{"formula": "β-Si3N4(0001) with surface densities of 6.0 nm⁻² for NH2 and 6.0 nm⁻² for NH", "case": "band of the wag of NH2 bonded to Hf and Si (mixed with the twist of NH2 bonded to Hf and Si; the highest in wavenumber of 4 such; one mode per cell) at the reacting site after the step N-H* + HfBr4 → N-HfBr3* + HBr, 1.5 nm² cell", "xc": "rev-vdW-DF2", "remark": "such values missed their lab check in r2SCAN+rVV10; the product may have lower forms", "harmonic vibrational frequency [cm⁻¹]": 1048}
{"formula": "single Ga interstitial in densified amorphous SiO2", "case": "charge 0, mean over cells' lowest sites", "xc": "r²SCAN", "remark": "this method missed its lab check; the glass is a bond-switching model", "shortest Ga–X distance (X = any atom) [Å]": 2.25}
{"formula": "Zn4SeS3", "sg": "P-43m", "case": "Bi on Se's site, an ordered alloy", "xc": "HSE06", "remark": "this charge state isn't settled", "nearest-neighbour Bi–S distance, charge state +5 [Å]": 2.54, "off-center displacement of Bi (charge state +5) [Å]": 1.85, "nearest-neighbour Bi–Zn distance, charge state +2 [Å]": 2.86, "off-center displacement of Bi (charge state +2) [Å]": 0.02, "nearest-neighbour Bi–Zn distance, charge state +1 [Å]": 2.65, "off-center displacement of Bi (charge state +1) [Å]": 0.07}
{"formula": "transition state of the gas-phase addition WO2Cl2 + SiCl(CH3)3 → WO(Si(CH3)3(O))Cl3", "case": "singlet path", "xc": "ωB97X-D3(BJ)", "breaking silicon–chlorine bond distance [Å]": 2.45, "Mayer bond order for the Si-Cl bond being cleaved": 0.52, "d(W–Cl) of the forming bond [Å]": 2.48, "MBO(W···Cl) for the bond being formed": 0.58, "d(Si–O) of the forming bond [Å]": 2.00, "MBO(Si···O) for the bond being formed": 0.48}
{"formula": "the gas-phase oxidative addition Cu(acac) + CH4 → CuH(acac)(CH3)", "case": "acac: acetylacetonate", "xc": "PW6B95-D3(BJ)//ωB97X-D3(BJ)", "remark": "the same calculation in ωB97M-V missed its lab check on transition metals' reaction enthalpies; a species has a lower, rearranged form; a species is a high-lying triplet, not what would really form", "enthalpy change of the reaction at 298 K [kJ/mol]": 258.7}
{"formula": "Al4Sb3As", "sg": "P-43m, #215", "case": "fluorine interstitial defect (F_i), an ordered alloy", "xc": "HSE06", "remark": "a lower state may be missing; spin-orbit coupling matters here, and is left out; this method missed its lab check", "ε(+/−) − Ev [eV]": 0.19, "Ec − ε(+/−) [eV]": 1.24}
{"formula": "zero-bias MIM junction of FE Hf0.5Zr0.5O2(111) (Pca2_1) with Ru(0001) on both sides", "case": "6 cation planes thick, ordered alloy, hcp Ru strained to fit the film, abrupt single-domain model, polarization counted from cubic fluorite, with Sc in place of all the outermost cations and 1/2 O removed for each outermost cation at its top interface", "xc": "LDA on r²SCAN+rVV10 geometries", "remark": "not checked against measurements; such voltages were far off in lab checks, mostly with the wrong sign", "built-in voltage Vbi (top minus bottom electron barrier, D = 0) [V]": 0.24}
{"formula": "Nb2N", "sg": "P-31m, #162", "case": "In impurity, rich limits set by the pure elements or spontaneous vacancies, ignoring other compounds", "xc": "RPBE on r²SCAN geometries", "remark": "not checked against measurements; a lower, disordered structure isn't counted; this route is in doubt", "Q_int (equilibrium, Nb-rich, from the most stable site) [eV]": 6.22, "Q_int (equilibrium, N-rich, from the most stable site) [eV]": 7.44}
{"formula": "hexagonal La2O3(0001) hydroxylated to 10.0 OH groups/nm²", "case": "surface O atom (bonded to 2 H and 2 La; donating 2 H bonds to O; 0.3 Å above the adsorbate-free surface's top heavy atom) beside reacted HBr (split into Br (on La) and H (on O)), coverage 0.83 per nm²", "xc": "r²SCAN on r²SCAN+rVV10 geometries", "remark": "one of several forms of this termination; the surface is metastable, as it has a lower form; other products may be lower", "Bader effective charge of oxygen in the ground state [e]": -1.37}
{"formula": "rock salt Al0.67Sc0.33N with P on 2.08% of the anion sites", "case": "stress-free, one quasi-random Al32Sc16PN47 cell", "xc": "r²SCAN", "remark": "the same calculation in r2SCAN+rVV10 missed its lab check", "energy relative to the wurtzite phase [meV per formula unit]": 194.7}
{"formula": "α-quartz SiO2", "case": "defect pair of zirconium replacing silicon and a potassium interstitial defect (Zr_Si–K_i), charge 0, spin 1/2, about C1 symmetry, nucleus: O with 2 Si at 1.62 Å, 3.31 Å from the atom with the most spin", "xc": "HSE06", "remark": "this charge is never the stable one", "oxygen-17 hyperfine interaction tensor eigenvalue closest to zero [MHz]": -15.1, "¹⁷O A-tensor eigenvalue of intermediate magnitude [MHz]": -15.2, "largest-magnitude principal value of the ¹⁷O hyperfine tensor [MHz]": -17.5, "core contribution to the ¹⁷O Fermi contact term [MHz]": 0.15}
{"formula": "amorphous gallium-zinc oxide (2:1 Ga:Zn)", "case": "O atom (of a hydroxyl; neighbours Ga at 1.90 Å (which has 4 O), Zn at 2.11 Å (5 O), Zn at 2.14 Å (5 O); H at 1.000 Å; 1.0 Å from the defect) at interstitial H (charge +1; as a hydroxyl; nearest metals Ga at 2.3 Å, Zn at 2.4 Å, Ga at 2.5 Å, Ga at 2.5 Å and Zn at 2.6 Å)", "xc": "r²SCAN ΔSCF", "remark": "a learned potential made the glass; without the cell's charged background, about 0.2 eV higher per unit of positive charge", "O 1s core-level binding energy shift relative to the O average in the defect-free film [eV]": 0.72}
{"formula": "Cu2O", "sg": "Pn-3m", "case": "Zn on Cu's site, net spin 0 μB at charge +1 and 1 μB at charge 0", "xc": "HSE06", "remark": "such barriers missed their lab check, and real ones can be far lower", "hole capture barrier Eb (classical, CCD, initial charge state q = 0) [eV]": 2.44, "activation barrier for capture of a hole at charge 0, Marcus model [eV]": 0.84}
{"formula": "SnS-type SnSiSeTe monolayer with an upper Si–Se sublayer and a lower Sn–Te sublayer", "case": "in a form with the polar displacement along the diagonal, on its own relaxed lattice", "xc": "r²SCAN+rVV10", "remark": "not checked against measurements; the gap closes away from the polar form, so it's sensitive to the k-mesh", "energy relative to the polar phase [meV per 4-atom cell]": 100.95}
{"formula": "gas-phase oxidative addition of HBr to RhH(CO)3 to form RhH2Br(CO)3", "xc": "ωB97X-D3(BJ)", "change in entropy from reactants to products at 298 K and 1 bar [J/(mol K)]": -149.4, "vibrational zero-point term in ΔrH [kJ/mol]": 12.9}
{"formula": "wurtzite GaN", "sg": "P63mc", "case": "B on Ga's site next to interstitial N, charge +1, Cs symmetry, local vibrational mode: the 2nd highest of 8", "xc": "HSE06 at r²SCAN's lattice", "harmonic frequency [cm⁻¹]": 827}